Task: estimate the r2SCAN molecular dynamics result for the recoil ejection of CuH from the surface of initially clean Cu(110) with 1.4 H atoms added per nm² (recoil of 4.787 eV along the outward normal given to the entire CuH group with the ligands it shares with neighbours, 7 Cu–Cu and 2 H–Cu surface bonds, Cu 0.51 Å beneath the top atom, cell area 0.72 nm², 0 K, one trajectory).
Answer: greatest force pulling the CuH back 1.84 eV/Å, rise of the CuH at the greatest force 1.38 Å, angle of its flight from the normal (as the CuH comes clear) 36 degrees, kinetic energy of its lateral motion (as the CuH comes clear) 0.14 eV, kinetic energy of its rotation and vibration (as the CuH comes clear) 0.03 eV and kinetic energy of the slab (as the CuH comes clear) 0.32 eV

Q: What does hybrid DFT (HSE06) give for O on N's site next to Si on B's site in BN (F-43m) (charge +1, spin 1/2, about Cs symmetry, nucleus: B with 4 N at 1.55 to 1.57 Å, 2.39 Å from the atom with the most spin, mean of 2 alike) (remark: this charge is never the stable one)?
A: The net spin on the atom (in its Voronoi cell) is 0.020 electrons, the net s spin on the atom (in its PAW sphere) is 0.003 electrons and the net p spin on the atom (in its PAW sphere) is 0.010 electrons.

Q: What does DD-PBE0 on HSE06 geometries give for interstitial F next to a Ti substitutional on Hf in monoclinic HfO2 (P21/c) (charge -2, spin 1/2, about C1 symmetry, nucleus: Ti with 7 O at 1.97 to 2.39 Å, part of the defect and with the most spin) (remark: not checked against measurements)?
A: The quadrupole coupling eQVzz/h of ⁴⁷Ti is 40.9 MHz.

Task: estimate the optB88-vdW//rev-vdW-DF2 result for the elementary step CH3OH* → CH3O* + H* on I-covered Mo(321) with 6.3 preadsorbed I atoms per nm² (simulation cell of 1.11 nm² in the surface plane) (remark: not checked against measurements).
Answer: reaction energy (each species adsorbed separately) -1.20 eV

Q: What does r2SCAN+rVV10 on rescaled rev-vdW-DF2 geometries give for P out-diffusion at the Mo/Si-terminated tetragonal MoSi2(110) surface (P coverage 1.9 nm⁻², outward, lowest-energy site at 2.15–4.3 Å depth → lowest-energy surface site) (remark: not checked against measurements; metastable, as a structure with a displaced host atom lies over 1 eV lower; a lower route may have been missed; the saddle leads to a state with a displaced host atom; not the effective barrier, as the route passes a lower minimum that would trap the atom)?
A: The energy of the saddle point relative to the starting site (without zero-point energy) is 0.06 eV.

Q: What does r2SCAN+rVV10 give for the reaction O-H* + SnEt4 → O-SnEt3* + C2H6 (first ligand exchange) on α-cristobalite SiO2(101) with a single-silanol surface concentration of 4.9 × 10¹⁴ cm⁻² (periodic cell with a 1.63 nm² cross section)?
A: The highest occupied level of the slab (after the step, with any gaseous product gone, relative to vacuum) is -6.25 eV, the lowest unoccupied level of the slab (after the step, with any gaseous product gone, relative to vacuum) is -1.03 eV and the change in the cell's outward dipole (after the step, with any gaseous product gone, from the surface before the step) is 0.62 e Å.

Task: estimate the hybrid DFT (HSE06) result for interstitial H next to a substitutional Sn dopant in cubic diamond (C) (total magnetic moment 1 μB for q = 0 and 0 μB for q = -1) (remark: the pair isn't bound at some charges; such values missed their lab check).
Answer: emission width at 0 K (electron capture at charge 0) 0.33 eV and emission width at 0 K (hole capture at charge -1) 0.29 eV

Task: estimate the DFT (r2SCAN) result for a Si-on-Hf antisite defect next to a N substitutional on O in hafnon (HfSiO4) (charge 0, Cs symmetry, atom: the defect's N, with 2 Si and 1 Hf as neighbours) (remark: may depend on the cell's size and k-points).
Answer: on-site force constant (stiffest axis, with all other atoms held) 31.0 eV/Å², on-site force constant (middle axis, with all other atoms held) 9.15 eV/Å² and on-site force constant (softest axis, with all other atoms held) 8.79 eV/Å²

Q: What does transition-state theory with Eckart tunneling on PBE0-D3(BJ)//ωB97X-D3(BJ) give for Mo(NH2)2Cl3 + NH3 → Mo(NH2)3Cl2 + HCl (gas-phase protonolysis) (remark: the same calculation in ωB97M-V missed its lab check on rates)?
A: The log10 of the rate constant in cm³ molecule⁻¹ s⁻¹ (100 °C, high-pressure limit) is -14.2, the log10 of the rate constant in cm³ molecule⁻¹ s⁻¹ (200 °C, high-pressure limit) is -13.7, the log10 of the rate constant in cm³ molecule⁻¹ s⁻¹ (300 °C, high-pressure limit) is -13.6 and the log10 of the rate constant in cm³ molecule⁻¹ s⁻¹ (400 °C, high-pressure limit) is -13.5.

Task: estimate the optB88-vdW//rev-vdW-DF2 result for O2(ads) → 2 O(ads) on Cp-covered Rh(211) (1.7 Cp nm⁻²) (simulation cell of 1.78 nm² in the surface plane) (remark: the same calculation in rev-vdW-DF2 missed its lab check on clean surfaces' barriers; it may split as it lands; the search may have missed a lower arrangement of the layer).
Answer: activation barrier from the adsorbed reactant 0.17 eV

Q: What does harmonic transition-state theory on r2SCAN+rVV10//rev-vdW-DF2 give for (CH3)2NNH2(ads) → N(CH3)2(ads) + NH2(ads) on Cp-precovered Ir(111) (1.9 (Cp) per nm²) (simulation cell of 1.61 nm² in the surface plane) (remark: the same calculation in rev-vdW-DF2 missed its lab check on clean surfaces' barriers; the layer has a lower arrangement that the search missed; any barrier to entering the layer is left out; may be too fast, as any rise to the separated fragments isn't counted)?
A: The log10 of the reaction probability per collision from the gas (300 °C, if the layer doesn't block it) is 0.0.

Q: What does hybrid DFT (HSE06) give for interstitial O in a stack of monoclinic HfO2(010) between TiN(001) electrodes with 3.7 more O per nm² (6.9 Å from the electrode's outer plane at interface 1, in the monoclinic HfO2, 9.4×10¹³ per cm²) (remark: one site in one model; the defect moves or rebonds away from this site; a lone defect's would differ; only one void was searched; not checked against measurements)?
A: The formation energy at the electrode's Fermi level (against O2 molecules) is -0.75 eV.

Q: What does DFT (r2SCAN) give for a substitutional O dopant in c-Si (total magnetic moment 0 μB for q = 0 and 1 μB for q = -1) (remark: it has rearranged away from the named sites; such values missed their lab check)?
A: The emission width at 0 K (hole capture at charge -1) is 0.10 eV.

Q: What does HSE06 on r2SCAN geometries give for germanium (space group Fd-3m) with a substitutional beryllium concentration of 1.4×10²¹ atoms/cm³ (3.12 at.%) (periodically repeated neutral dopants, lattice constants fixed at the undoped r2SCAN values, no SOC, L-point conduction band edge) (remark: this method missed its lab check)?
A: The rise of the absorption edge (undoped host with as many holes in rigid bands) is 1.288 eV, the optical effective mass (undoped host with as many holes in rigid bands) is 0.357 m_e and the unscreened plasma energy (undoped host with as many holes in rigid bands) is 3.25 eV.

Task: estimate the DFT-PBEsol result for Sn_5 on unpassivated Ge(100) p(2×2) (buckled-dimer reconstruction) (lowest-energy structure found, unreacted with the surface) (remark: the same calculation in r2SCAN+rVV10 missed its lab check; the program warned about an electronic state; the flat form isn't level).
Answer: binding energy per atom against free atoms (positive if bound) 3.65 eV

Q: What does r2SCAN + Kubo-Greenwood on PBEsol geometries give for randomly distributed Co_Ru substitutional defects in hexagonal Ru (P63/mmc) (12.0 per 100 host sites, ferromagnetic initial configuration, static lattice, directionally averaged) (remark: functionals differ widely on it; this functional tends to overestimate metals' moments)?
A: The residual resistivity of one spin channel alone (spin parallel to the starting moments) is 68 μΩ cm and the residual resistivity of one spin channel alone (spin antiparallel to the starting moments) is 4.5 μΩ cm.

Q: What does DFT (LDA) give for bilayer MoSSe along the AbA BcB → AbA CaC sliding path (bottom layer S-Mo-Se, top layer Se-Mo-S, read upward) (at 8 GPa vertical pressure, sites listed from the bottom up, capitals for anions) (remark: not checked against measurements)?
A: The 2D elastic constant C11 of one layer is 135.2 N/m and the 2D elastic constant C12 of one layer is 29.4 N/m.

Q: What does DFT (r2SCAN) give for an O atom (neighbours Zn at 1.93 Å (which has 4 O), Zn at 2.01 Å (3 O), Ga at 2.02 Å (4 O), Zn at 2.02 Å (4 O); 2.64 Å from the defect) at an O vacancy (charge 0; the missing O was bonded to 2 In, 1 Ga and 1 Zn; nearest metals In at 1.7 Å, Zn at 1.9 Å, Ga at 2.1 Å, In at 2.7 Å and Zn at 3.7 Å) in amorphous In-Ga-Zn oxide (In:Ga:Zn = 2:1:3) (remark: not checked against measurements; a learned potential made the glass; with the core hole its sign may differ)?
A: The initial-state O 1s binding-energy shift (relative to its element's mean in the defect-free film) is 0.29 eV and the initial-state O 1s binding-energy shift (relative to the same atom without the defect) is 0.42 eV.

Task: estimate the r2SCAN+rVV10 result for the reaction Si-H + HBr → Si-Br + H2 of one molecule with one Si-H bond in Si40C44H60 model of a-SiC:H at 42 at% H (at one 1.48 Å bond picked as typical, with the attacked Si bonded to 1 H, 1 C and 2 Si, and the leaving H to 1 Si, at the transition state) (remark: the glass is a bond-switching model; the highest of 2 saddles; a higher saddle may lie on the way).
Answer: imaginary wavenumber with the rest of the glass held still 56 cm-1, distance from the attacked Si to the leaving H 2.78 Å, distance from the attacked Si to the molecule's Br 3.13 Å, distance from the molecule's Br to the transferred H 3.13 Å and distance from the leaving H to the transferred H 0.75 Å

Q: What does DFT (r2SCAN) give for Mo substituting for Si at the (131) twin boundary in C54 TiSi2 (one solute atom per 0.73 nm², with a the shortest axis and c the longest) (remark: not checked against measurements)?
A: The Rice-Wang change in the work of separation per solute atom (negative if embrittling) (solute at its most stable site on either fracture surface) is 0.16 eV, the change in the work of separation per area (solute at its most stable site on either fracture surface) is 0.04 J/m² and the free-surface segregation energy from a substitutional site in bulk TiSi2 (negative if bound) (solute at its most stable site on either fracture surface) is -0.92 eV.

Task: estimate the DD-PBE0 on HSE06 geometries result for a S substitutional on C in 4H-SiC (4H polytype, charge +1, spin 1/2, on the hexagonal site of C, about Cs symmetry, nucleus: Si with 4 C at 1.87 to 1.89 Å, 3.12 Å from the atom with the most spin, mean of 2 alike) (remark: rough, as it's sensitive to the k-mesh; the isotropic part lacks core polarization).
Answer: isotropic ²⁹Si hyperfine coupling a -20.8 MHz and axial ²⁹Si hyperfine coupling b (A∥ = a + 2b) -1.39 MHz

Q: What does LC-ωPBE-D3(BJ)/SMD//B3LYP-D4 give for the splitting of the Mo–N bond of MoO2(OH)-NHMoO2OH (a molecular model of the oxidised surface of molybdenum nitride) on reaction with HF in water (3 additional explicit waters, etchant concentration 1 mol/L, via initial coordination of the entering group to the metal) (remark: this method missed its lab check; the metal has fewer neighbors than in many solids, so may react far more easily than its film; the metal may hold too few waters; ωB97M-V's barriers on metals are below measured ones; forms with a further bridge, which can be much lower, were left out)?
A: The Gibbs energy barrier at 25 °C (largest rise from the reactants or any minimum reached first) is 23.9 kJ/mol and the log10 of the Eyring rate per bond in s⁻¹ (25 °C, 1 mol/L of etchant) is 8.6.

Task: estimate the transition-state theory with Eckart tunneling on ωB97M-V//ωB97X-D3(BJ) (ωB97X-V for some structures) result for WOF4 + HF → W(OH)F5 (addition, gas phase) (remark: not checked against measurements; may be far slower at low pressure).
Answer: log10 of the rate constant in cm³ molecule⁻¹ s⁻¹ (100 °C, high-pressure limit) -21.6, log10 of the rate constant in cm³ molecule⁻¹ s⁻¹ (200 °C, high-pressure limit) -19.8, log10 of the rate constant in cm³ molecule⁻¹ s⁻¹ (300 °C, high-pressure limit) -18.6 and log10 of the rate constant in cm³ molecule⁻¹ s⁻¹ (400 °C, high-pressure limit) -17.8

Task: estimate the harmonic transition-state theory on r2SCAN+rVV10//rev-vdW-DF2 result for SiHCl3* dissociation into SiCl3* and H* on Si-terminated Mo3Si(110) with 11.8 preadsorbed N atoms per nm² (simulation cell of 1.35 nm² in the surface plane) (remark: the same calculation in rev-vdW-DF2 missed its lab check on clean surfaces' barriers; the surface itself rearranges; the layer rearranges into a lower form than its reference; the layer has a lower arrangement that the search missed; counts from the reactant's rearranged layer; may include a further rebuilding of the surface).
Answer: log10 of the forward rate constant in s⁻¹ (200 °C) 6.7, log10 of the forward rate constant in s⁻¹ (300 °C) 7.6 and log10 of the forward rate constant in s⁻¹ (400 °C) 8.3

Task: estimate the ωB97M-V/SMD//B3LYP-D4 result for aqueous HF etching of the Si–O bond in Si(C(CH3)3)(OH)2-OSiH3 together with H3O⁺, a cluster model of a low-κ film or silane monolayer (microsolvated by 3 additional H2O, c(preassociated etchant) = 1 mol/L, associative path) (remark: this method missed its lab check).
Answer: gas-phase electronic part of the Gibbs energy barrier at 25 °C -71.5 kJ/mol, continuum solvation part of the Gibbs energy barrier at 25 °C 76.5 kJ/mol, zero-point part of the Gibbs energy barrier at 25 °C 11.4 kJ/mol, thermal enthalpy part of the Gibbs energy barrier at 25 °C -2.5 kJ/mol and entropic (-TΔS) part of the Gibbs energy barrier at 25 °C 61.6 kJ/mol

Task: estimate the RPBE//r2SCAN+rVV10 result for the etch step (*N)SiF3 + HF(g) + H2O(g) → *NH + H2O(g) + SiF4(g) (HF breaking the last Si-N back bond, with H2O as the proton's relay; once the site has reacted with 2 HF) on β-phase Si3N4 (0001) surface functionalized with OH at 6.0 groups/nm² and NH at 6.0 groups/nm² (periodic slab with a lateral area of 1.50 nm²) (remark: r2SCAN+rVV10 missed its lab check on barriers; the adsorbed state has already changed a bond; the reference surface relaxed to a lower form; the surface is metastable, as it has a lower form).
Answer: activation barrier (from the adsorbed state) 1.61 eV

Task: estimate the r2SCAN+rVV10 result for a neutral P atom on As's site in clean AlAs(110) (1.36 nm² cell).
Answer: mean length of the P atom's bonds to the host (in the top atomic layer) 2.34 Å, mean length of the P atom's bonds to the host (in the second atomic layer) 2.39 Å, mean length of the P atom's bonds to the host (in the third atomic layer) 2.40 Å, mean length of the P atom's bonds to the host (in the fourth atomic layer) 2.39 Å and mean length of the P atom's bonds to the host (in the sixth atomic layer) 2.39 Å

Task: estimate the B3LYP-D4/C-PCM result for the second intermediate in the aqueous cleavage of the Si-O bond of Si(OH)F2-OH by water (3 further explicit waters, in pure water, associative path; at this point: adduct).
Answer: Si-O distance (bond to the leaving group) 1.698 Å

Q: What does PBEsol at r2SCAN's lattice give for a W substitutional on Hf next to a N substitutional on O in HfZrO4 (Pc) (polar o-phase, alternating Hf/Zr (001) layers, q = +3, 3-coordinate O site, defect point group C1) (remark: the structure may be metastable in r2SCAN)?
A: The bond length N-O (at the defect) is 1.447 Å.

Q: What does optB86b-vdW give for R-type 2L-WS2 in a sliding-induced stacking transition from AbA BcB to AbA CaC (bottom-up stacking notation, uppercase anions) (remark: not checked against measurements; this method probably binds layers somewhat too strongly)?
A: The interlayer binding energy is 24.77 meV/Å², the sliding barrier is 14.55 meV per unit cell and the sliding barrier per area is 1.674 meV/Å².

Task: estimate the TASK result for F_i close to the Si(001)–Si4O5N2 boundary (host a-Si4O5N2, depth from interface 2: 0.6 Å, bonded neighbors: 1 Si at q = +1, 1 Si at q = -1) (remark: one site in one model; one charge is only metastable; includes a wider rearrangement of the stack; its rebonding leaves an atom further out short of a bond; the defect moves or rebonds away from this site; the same calculation in HSE06 missed its lab check).
Answer: transition level above valence band of Si (0/-1) 1.04 eV

Task: estimate the RPBE on r2SCAN geometries result for a substitutional Ru dopant in hexagonal Ti (P63/mmc) (remark: not checked against measurements).
Answer: solution energy (against bulk Ru) -0.39 eV